Al2AgLiSe4 (space group I-42m) was studied in DFT (PBEsol), where its elastic tensor component C33 equals 67.33 GPa, its elastic tensor component C44 equals 19.39 GPa, its Poisson's ratio from the Hill-averaged bulk and shear moduli equals 0.343, its polycrystalline longitudinal elastic wave velocity vl equals 4.134 km s⁻¹, its speed of sound (shear waves, polycrystal) equals 2.024 km s⁻¹ and its Debye temperature (elastic) equals 237.1 K. Zn2Cd2STe3 (space group C2) was studied in HSEsol+SOC, where its conduction-band effective mass equals 0.12 m_0.